Simulation summary

1. CaMnBi2 (I-4m2): PET-OMat-S (machine-learned potential) bulk modulus K 40 GPa
2. STe5Zn6 (P-4m2, tetragonal): PET-MAD-S 1.6 (machine-learned potential) bulk modulus K 50 GPa